First-principles data

* hexagonal MgWN2 in No. 194: r2SCAN+rVV10 G 219 GPa, Young's modulus 522 GPa
* tetragonal SmRuSi in No. 129: PBE G 51 GPa, Young's modulus 128 GPa
* orthorhombic CaMgGe in No. 62: PBE G 38 GPa, Young's modulus 90 GPa
* rhombohedral chromium(III) borate in No. 167: r2SCAN+U G 125 GPa, Young's modulus 314 GPa
* cubic Hf4Co7Ge6 in No. 229: PBE G 104 GPa, Young's modulus 260 GPa
* LT-magnesium nickel hydride: r2SCAN+rVV10 G 41 GPa, Young's modulus 101 GPa
* pyrite-type nickel diselenide in No. 205, non-spin-polarized: r2SCAN G 39 GPa, Young's modulus 100 GPa
* cubic zirconium monophosphide: r2SCAN G 84 GPa, Young's modulus 210 GPa
* trigonal NiAuGe2 in No. 164: r2SCAN G 40 GPa, Young's modulus 109 GPa
* orthorhombic TlAuS in No. 51: r2SCAN+rVV10 G 5.5 GPa, Young's modulus 15.5 GPa
* orthorhombic MgPdGa2 in No. 63: r2SCAN G 28 GPa, Young's modulus 76 GPa
* tetragonal UGeO4 in No. 88: r2SCAN+U G 73 GPa, Young's modulus 194 GPa
* tetragonal NaScSbBr in No. 123, non-spin-polarized: r2SCAN G 24 GPa, Young's modulus 60 GPa
* triclinic Pb3C12ClF5 in No. 1: r2SCAN+rVV10 G 50 GPa, Young's modulus 125 GPa
* tetragonal dimolybdenum nitride: r2SCAN G 92.4 GPa, Young's modulus 253 GPa [measured: Mo2N (fcc, Fm-3m): Young's modulus = 401 GPa (film, nanoindentation)]
* hexagonal NaBaGa2Sn2 in No. 194, non-spin-polarized: r2SCAN G 20 GPa, Young's modulus 49 GPa
* orthorhombic YCuGa in No. 62: r2SCAN G 53 GPa, Young's modulus 133 GPa
* monoclinic Rb2Be4SiAs2 in No. 10: r2SCAN+rVV10 G 11 GPa, Young's modulus 29 GPa
* orthorhombic ReCoOs in No. 40: r2SCAN G 182 GPa, Young's modulus 464 GPa
* hexagonal lithium monoboride in No. 194: r2SCAN G 35 GPa, Young's modulus 90 GPa
* hexagonal yttrium(III) chloride in No. 176: r2SCAN G 17 GPa, Young's modulus 43 GPa
* Li6ZnGe2 in P3m1: r2SCAN G 37.4 GPa, Young's modulus 85 GPa
* AlB3O6 in P21/c: r2SCAN+rVV10 G 52.9 GPa, Young's modulus 129 GPa
* orthorhombic CsReON2 in No. 57: r2SCAN G 14 GPa, Young's modulus 36 GPa